Q: What does r2SCAN give for Mg2 N4 Si1 Ti1 (space group Pmn2_1)?
A: The formation energy is -1.42 eV/atom.

Q: What does PBEsol give for PtIn2 (space group I4/mcm)?
A: The formation energy is -0.41 eV/atom.

Task: estimate the r²SCAN+D4 result for In7GaTe4Se4 (space group Pm) (remark: doubtful: it includes the strain energy of another functional's geometry).
Answer: formation energy -0.53 eV/atom

Q: What does HSE06 give for C1 Mn3 Si1 (space group I4/mcm) (remark: doubtful)?
A: The formation energy is 0.25 eV/atom.

Task: estimate the PBEsol result for BeZnCuGaSe4 (space group I-4).
Answer: formation energy -0.59 eV/atom

Task: estimate the optB88-vdW result for Mo4 S6 Se1 Te1 (space group P1) (remark: doubtful: it includes the strain energy of another functional's geometry).
Answer: formation energy -0.91 eV/atom

Q: What does SevenNet-0 (machine-learned potential) give for La1 O1 Te1 (space group Cmce)?
A: The formation energy is -2.49 eV/atom.

Task: estimate the optB86b-vdW result for PtAgO2 (space group C2/m) (remark: doubtful: it includes the strain energy of another functional's geometry).
Answer: formation energy -0.45 eV/atom

Task: estimate the SevenNet-l3i5 (machine-learned potential) result for Cd3 Cu1 Sc3 Si2 (space group P-62m).
Answer: formation energy -0.45 eV/atom

Task: estimate the LDA result for K1 Sc1 Se1 Te1 (space group R3m) (remark: doubtful: it includes the strain energy of another functional's geometry).
Answer: formation energy -1.45 eV/atom

Q: What does HSE06 give for Cu2 La3 Ni7 (space group C2/m) (remark: doubtful: it includes the strain energy of another functional's geometry)?
A: The formation energy is -0.23 eV/atom.

Q: What does HSE06 give for C3 Hf2 Nb1 (space group I4/mmm) (remark: doubtful: it includes the strain energy of another functional's geometry)?
A: The formation energy is -0.98 eV/atom.